Computed values

amorphous InGaZnO4, Ga atom (with a share of the trapped electrons; neighbours O at 1.86, 1.89 and 1.91 Å; nearest metal Ga at 2.53 Å; 1.38 Å from the defect) at an O vacancy (charge 0; the missing O was bonded to 2 Ga and 1 Zn; nearest metals Ga at 1.4 Å, Ga at 1.5 Å, Zn at 2.8 Å, In at 2.9 Å and In at 3.4 Å) by HSE06 on r2SCAN geometries (remark: such values missed their lab check; a learned potential made the glass; includes a lasting rearrangement of the glass) => ⁷¹Ga quadrupole coupling C_Q (eQV_zz/h) -17.2 MHz, electric field gradient asymmetry parameter 0.46